Computed values

At the DFT-r2SCAN level, the (100) surface plane of NbW4Mo in C2/m, No. 12 (7.8 Å film) shows an E_surf of 3.69 J/m2.

At the vdW-DF3-opt2 level, the (100) surface plane of Pd3Au3Cu2 in Immm, No. 71 (7.8 Å film) (remark: doubtful: it includes the strain energy of another functional's geometry) shows an E_surf of 1.72 J/m2.

According to DFT (LDA), the (11-20) surface plane of RbGeVCl6 in P312, No. 149 (6.5 Å film) (remark: doubtful: it includes the strain energy of another functional's geometry) has an E_surf of 0.23 J/m2.

At the MACE-MPA-0 (machine-learned potential) level, the (110) surface plane of antifluorite lithium sulfide (16.0 Å film) shows an E_surf of 0.49 J/m2.

At the DFT-HSE06 level, the (001) surface plane of potassium permanganate (KMnO4) in Pnma, No. 62 (3.7 Å film) shows an E_surf of 0.11 J/m2.

At the DFT-PBEsol level, the (110) surface of LaSc5Zn4 in P4/mmm (4.7 Å film) shows an E_surf of 1.31 J/m2.

At the DFT-PBEsol level, the (001) surface of PtNi2 in I41/amd (16.5 Å film) shows an E_surf of 2.25 J/m2.

At the DFT-PBEsol level, the (100) surface plane of magnesium titanate (MgTiO3) in P-1, No. 2 (20.1 Å film) shows an E_surf of 0.83 J/m2.